Simulation summary

rev-vdW-DF2 gives TaCl* → Ta* + Cl* bond scission on Al-terminated Al₃Ta (110) pre-covered with 17.2 Al nm⁻² (supercell area of 1.4 nm²) (remark: a lower path, on which other bonds change too, may exist) a d_TS(Ta-Cl), breaking bond of 3.52 Å, a modulus of the imaginary harmonic frequency of the transition structure on a rigid slab of 5 1/cm, a Q_ads^TS (Bader, net) of -1.92 e and a ZPE correction to E_a,fwd of -0.01 eV.